compound, symmetry, theory, result, experimental value
C20H28CoNa2O26, P-1, r2SCAN+U+rVV10 shifted to the HSE06 gap, long-wavelength index of refraction 1.68; high-frequency relative permittivity 2.83; real refractive index (589 nm) 1.73; static electronic birefringence 0.328; birefringence at a wavelength of 589 nm 0.366; Abbe number Vd 20, -
CaSn₃S₄ (calcium tin sulfide), "Pm, No. 6", r2SCAN+rVV10 shifted to the HSE06 gap, long-wavelength index of refraction 3.62; high-frequency relative permittivity 13.1; real refractive index (589 nm) 4.38; static electronic birefringence 0.295; birefringence at a wavelength of 589 nm 0.352; energy at which direct absorption first reaches 1 per micrometre 0.94 eV, -
Na₂AcPuO₆ (sodium actinium plutonium oxide), "P2₁/c, No. 14", r2SCAN shifted to the HSE06 gap, long-wavelength index of refraction 2.11; high-frequency relative permittivity 4.43; real refractive index (589 nm) 2.21; static electronic birefringence 0.016; birefringence at a wavelength of 589 nm 0.020; Abbe number Vd 12, -
Ca₂YAgS₄ (calcium yttrium silver sulfide), "P2/m, No. 10", r2SCAN shifted to the HSE06 gap, long-wavelength index of refraction 2.32; high-frequency relative permittivity 5.39; real refractive index (589 nm) 2.44; static electronic birefringence 0.046; birefringence at a wavelength of 589 nm 0.059; energy at which direct absorption first reaches 1 per micrometre 3.21 eV, -
La2S6O21, P-1, r2SCAN shifted to the HSE06 gap, long-wavelength index of refraction 1.59; high-frequency relative permittivity 2.53; real refractive index (589 nm) 1.60; static electronic birefringence 0.014; birefringence at a wavelength of 589 nm 0.014; Abbe number Vd 81, -
SrCaSmBiO₆, "P1̄, No. 2", r2SCAN shifted to the HSE06 gap, long-wavelength index of refraction 2.00; high-frequency relative permittivity 3.99; real refractive index (589 nm) 2.06; static electronic birefringence 0.030; birefringence at a wavelength of 589 nm 0.032; Abbe number Vd 23, -
Sr(OH)Br·4H2O, P-1, r2SCAN+rVV10 shifted to the HSE06 gap, long-wavelength index of refraction 1.59; high-frequency relative permittivity 2.54; real refractive index (589 nm) 1.61; static electronic birefringence 0.017; birefringence at a wavelength of 589 nm 0.019; Abbe number Vd 50, -
CoVO₃ (cobalt vanadium oxide), "P1̄, No. 2", r2SCAN+U shifted to the HSE06 gap, long-wavelength index of refraction 2.37; high-frequency relative permittivity 5.62; real refractive index (589 nm) 2.50; static electronic birefringence 0.278; birefringence at a wavelength of 589 nm 0.330; Abbe number Vd 11, -
SrGa₄Se₇ (strontium gallium selenide), "Pmn2₁, No. 31", r2SCAN+rVV10 shifted to the HSE06 gap, long-wavelength index of refraction 2.53; high-frequency relative permittivity 6.39; real refractive index (589 nm) 2.71; static electronic birefringence 0.104; birefringence at a wavelength of 589 nm 0.130; Abbe number Vd 10, -
LaBiSe3, Pnma, r2SCAN shifted to the HSE06 gap+SOC, long-wavelength index of refraction 3.63; high-frequency relative permittivity 13.2; real refractive index (589 nm) 4.40; static electronic birefringence 0.061; birefringence at a wavelength of 589 nm 0.590; energy at which direct absorption first reaches 1 per micrometre 1.32 eV, -
O-form diphosphorus pentoxide, -, r2SCAN shifted to the HSE06 gap, long-wavelength index of refraction 1.57; high-frequency relative permittivity 2.47; real refractive index (589 nm) 1.58; static electronic birefringence 0.046; birefringence at a wavelength of 589 nm 0.048; Abbe number Vd 84, "refractive index 1.545 (orthorhombic, at 589 nm, least principal value, metastable phase), size of the birefringence 0.044 (orthorhombic (metastable))"
Cs₃Sr₂F₇ (cesium strontium fluoride), "I4/mmm, No. 139", r2SCAN shifted to the HSE06 gap, long-wavelength index of refraction 1.47; high-frequency relative permittivity 2.17; real refractive index (589 nm) 1.48; static electronic birefringence 0.003; birefringence at a wavelength of 589 nm 0.004; Abbe number Vd 84, -
CsRbTl₂Te₂ (cesium rubidium thallium telluride), "P3̄m1, No. 164", r2SCAN shifted to the HSE06 gap+SOC, long-wavelength index of refraction 2.87; high-frequency relative permittivity 8.25; real refractive index (589 nm) 3.84; static electronic birefringence 0.181; birefringence at a wavelength of 589 nm 0.126; energy at which direct absorption first reaches 1 per micrometre 1.66 eV, -
Ba-Ca-Ag-Bi compound BaCaAgBi, "F4̄3m, No. 216", r2SCAN shifted to the HSE06 gap+SOC, long-wavelength index of refraction 6.67; high-frequency relative permittivity 44.4; real refractive index (589 nm) 3.53; energy at which direct absorption first reaches 1 per micrometre 0.51 eV; theoretical absorption onset relative to the band gap 0.38 eV; energy at which direct absorption first reaches 10 per micrometre 0.51 eV, -
RuSbO₄, "P2₁/c, No. 14", r2SCAN shifted to the HSE06 gap, long-wavelength index of refraction 2.57; high-frequency relative permittivity 6.59; real refractive index (589 nm) 3.13; static electronic birefringence 0.220; birefringence at a wavelength of 589 nm 0.287; energy at which direct absorption first reaches 1 per micrometre 2.13 eV, -
Ca2CrZrO6, P21/c, r2SCAN+U shifted to the HSE06 gap, long-wavelength index of refraction 2.20; high-frequency relative permittivity 4.85; real refractive index (589 nm) 2.38; static electronic birefringence 0.114; birefringence at a wavelength of 589 nm 0.199; energy at which direct absorption first reaches 1 per micrometre 2.55 eV, -
lithium astatide, "P6₃mc, No. 186", r2SCAN shifted to the HSE06 gap+SOC, long-wavelength index of refraction 1.95; high-frequency relative permittivity 3.79; real refractive index (589 nm) 2.03; static electronic birefringence 0.009; birefringence at a wavelength of 589 nm 0.011; Abbe number Vd 15, -
PuBr2Cl2, Cmmm, r2SCAN+rVV10 shifted to the HSE06 gap, long-wavelength index of refraction 2.02; high-frequency relative permittivity 4.07; real refractive index (589 nm) 2.18; static electronic birefringence 0.209; birefringence at a wavelength of 589 nm 0.315; energy at which direct absorption first reaches 1 per micrometre 2.42 eV, -
Na₃FeSiO₄(CO₃), "P2₁/m, No. 11", r2SCAN+U shifted to the HSE06 gap, long-wavelength index of refraction 1.67; high-frequency relative permittivity 2.78; real refractive index (589 nm) 1.70; static electronic birefringence 0.059; birefringence at a wavelength of 589 nm 0.059; Abbe number Vd 28, -
β-iron(II) molybdate, -, r2SCAN+U shifted to the HSE06 gap, long-wavelength index of refraction 2.15; high-frequency relative permittivity 4.60; real refractive index (589 nm) 2.27; static electronic birefringence 0.017; birefringence at a wavelength of 589 nm 0.053; energy at which direct absorption first reaches 1 per micrometre 2.56 eV, -
Ca₂YNbO₆ (calcium yttrium niobium oxide), "Pc, No. 7", r2SCAN shifted to the HSE06 gap, long-wavelength index of refraction 2.00; high-frequency relative permittivity 4.00; real refractive index (589 nm) 2.04; static electronic birefringence 0.048; birefringence at a wavelength of 589 nm 0.052; Abbe number Vd 34, -
ZnMnSnO₄ (zinc manganese tin oxide), "P4₁22, No. 91", r2SCAN+U shifted to the HSE06 gap, long-wavelength index of refraction 1.94; high-frequency relative permittivity 3.77; real refractive index (589 nm) 2.00; static electronic birefringence 0.002; birefringence at a wavelength of 589 nm 0.002; energy at which direct absorption first reaches 1 per micrometre 2.72 eV, -
NaAmPO₄, "P3m1, No. 156", r2SCAN shifted to the HSE06 gap, long-wavelength index of refraction 1.83; high-frequency relative permittivity 3.34; real refractive index (589 nm) 1.89; static electronic birefringence 0.031; birefringence at a wavelength of 589 nm 0.029; energy at which direct absorption first reaches 1 per micrometre 3.30 eV, -
NaGe2N3, Cmc21, r2SCAN shifted to the HSE06 gap, long-wavelength index of refraction 2.08; high-frequency relative permittivity 4.34; real refractive index (589 nm) 2.13; static electronic birefringence 0.050; birefringence at a wavelength of 589 nm 0.056; Abbe number Vd 29, -